DFT results

According to r2SCAN on HSE06 geometries, Sr on Hf's site next to Ti on Hf's site in monoclinic HfO2 (P21/c) (charge -1, spin 1/2, about C1 symmetry, nucleus: O with 1 Ti at 1.86 Å, 1 Hf at 2.12 Å, 1 O at 2.12 Å and 1 Sr at 2.50 Å, 2.12 Å from the atom with the most spin) (remark: this charge is never the stable one) has an oxygen-17 quadrupole coupling constant (QCC) of -5.15 MHz and an atomic spin population (Voronoi partitioning) of 0.368 electrons.